DFT results

HSE06 gives orthorhombic Ti5Ga (Cmmm) (under uniaxial strain of +3% in the [001] direction) a density of states within about 0.2 eV of the Fermi level of 0.920 states/eV per atom.